Ba2MnO3F (space group P4/nmm) was studied in r2SCAN+U, where its log moment slope with log volume equals 0.24 and its hydrostatic bulk modulus equals 93.6 GPa.
Measurements on Nd (P63/mmc) find a bulk modulus of 32.6 GPa (298 K, isothermal). bcc Nd (space group Im-3m) was studied in r2SCAN meta-GGA (remark: 4f moments left out), where its log moment slope with log volume equals -0.08 and its hydrostatic bulk modulus equals 32.9 GPa.
MnInSn2Se5 (space group Cmc21) was studied in r2SCAN+rVV10, where its log moment slope with log volume equals 0.10 and its hydrostatic bulk modulus equals 20.6 GPa.
TiCo4Ga3 (space group I4/mmm) was studied in r2SCAN meta-GGA, where its log moment slope with log volume equals 2.16 and its hydrostatic bulk modulus equals 177 GPa.
La2CoNi (space group Amm2) was studied in r2SCAN meta-GGA, where its log moment slope with log volume equals 1.08 and its hydrostatic bulk modulus equals 38.9 GPa.
W3FeB3 (space group Cmcm) was studied in r2SCAN meta-GGA, where its log moment slope with log volume equals 2.81 and its hydrostatic bulk modulus equals 336 GPa.
Sc5CoAl4 (space group P4/mmm) was studied in r2SCAN meta-GGA, where its log moment slope with log volume equals 1.00 and its hydrostatic bulk modulus equals 82.9 GPa.
Sc3Zr2In (space group Pmc21) was studied in r2SCAN meta-GGA, where its log moment slope with log volume equals -0.17 and its hydrostatic bulk modulus equals 73.9 GPa.
AuCr2Te4 (space group Fd-3m) was studied in r2SCAN+rVV10, where its log moment slope with log volume equals 0.68 and its hydrostatic bulk modulus equals 66.6 GPa.
Within r2SCAN meta-GGA, Nb8Co (space group I4/mmm) is found to have a log moment slope with log volume of 2.01 and a hydrostatic bulk modulus of 177 GPa.
NbSe2 (space group P63/mmc) was studied in r2SCAN+rVV10, where its log moment slope with log volume equals 2.17 and its hydrostatic bulk modulus equals 36.3 GPa.
La2MnRh3Sn4 (space group P-4m2) was studied in r2SCAN meta-GGA, where its log moment slope with log volume equals 0.45 and its hydrostatic bulk modulus equals 102 GPa.